Computed values

[RPBE] Ti2GeC MAX phase(10-10) surface in P63/mmc, No. 194 (remark: on (10−10), O next to Ti, H to C): RPBE dissociative adsorption energy of H2O (adjacent fragments) = -0.79 eV